DFT results

## Au5Hf (Cmmm, orthorhombic)
DFT-r2SCAN results
electronic DOS at the Fermi energy: 0.41 per eV per atom

## Zr2BiAs (R3m)
DFT-r2SCAN results
electronic DOS at the Fermi energy: 0.088 per eV per atom

## Al6Zn2Sr (P4/mmm, tetragonal)
DFT-r2SCAN results
electronic DOS at the Fermi energy: 0.43 per eV per atom

## Ti3PdSe6 (R-3, rhombohedral)
DFT-r2SCAN results
electronic DOS at the Fermi energy: 0.32 per eV per atom

## CrWB2 (I-4m2, tetragonal)
DFT-r2SCAN results
electronic DOS at the Fermi energy: 0.27 per eV per atom

## Ga2RuNi9 (P4/mmm, tetragonal)
DFT-r2SCAN results
electronic DOS at the Fermi energy: 0.69 per eV per atom

## ZnPd2 (P2/m, monoclinic)
DFT-r2SCAN results
electronic DOS at the Fermi energy: 0.36 per eV per atom

## Sc8C3OSe4 (R-3m, rhombohedral)
DFT-r2SCAN results
electronic DOS at the Fermi energy: 0.29 per eV per atom

## Ir4Sr2Ge3As (P-4m2, tetragonal)
DFT-r2SCAN results
electronic DOS at the Fermi energy: 0.43 per eV per atom

## AgAu4Zn3 (I4/mmm)
DFT-r2SCAN results
electronic DOS at the Fermi energy: 0.23 per eV per atom

## Pd2PrSi2 (I4/mmm, tetragonal)
DFT-r2SCAN results
electronic DOS at the Fermi energy: 0.43 per eV per atom

## GaKGeTe3 (Cmcm, orthorhombic)
r2SCAN+rVV10 results
electronic DOS at the Fermi energy: 0.019 per eV per atom

## AlZn3Ag4La2 (P-4m2, tetragonal)
DFT-r2SCAN results
electronic DOS at the Fermi energy: 0.71 per eV per atom

## HfBi2F11 (Ibam, orthorhombic)
DFT-r2SCAN results
electronic DOS at the Fermi energy: 0.22 per eV per atom

## PdNi2Sb6 (P-31m, trigonal)
DFT-r2SCAN results
electronic DOS at the Fermi energy: 0.36 per eV per atom

## ZnRh2Fe (P4/mmm, tetragonal)
DFT-r2SCAN results
electronic DOS at the Fermi energy: 0.35 per eV per atom

## InZnNiTi (F-43m, cubic)
DFT-r2SCAN results
electronic DOS at the Fermi energy: 0.49 per eV per atom

## Ti4ZnC2Bi (P-6m2)
DFT-r2SCAN results
electronic DOS at the Fermi energy: 0.54 per eV per atom

## Cr11Mo5 (Pm, monoclinic)
DFT-r2SCAN results
electronic DOS at the Fermi energy: 0.22 per eV per atom

## YAg3F7 (Cm)
DFT-r2SCAN results
electronic DOS at the Fermi energy: 0.46 per eV per atom

## Sr2NiCuGa2 (Ibam)
DFT-r2SCAN results
electronic DOS at the Fermi energy: 0.71 per eV per atom

## MnZr5 (C2/m, monoclinic)
DFT-r2SCAN results
electronic DOS at the Fermi energy: 1.32 per eV per atom

## Y8P3Te3Se (R-3m)
r2SCAN+rVV10 results
electronic DOS at the Fermi energy: 0.38 per eV per atom

## Rh3Mg2Ge2 (R3m, rhombohedral)
DFT-r2SCAN results
electronic DOS at the Fermi energy: 0.54 per eV per atom